First-principles data

## ZnTe, Mo interstitial defect
r2SCAN+rVV10 results
nearest-neighbor Mo-Zn distance (charge state +3): 2.84 Å
nearest-neighbor Mo-Zn distance (charge state +1): 2.66 Å
nearest-neighbor Mo-Zn distance (charge state 0): 2.66 Å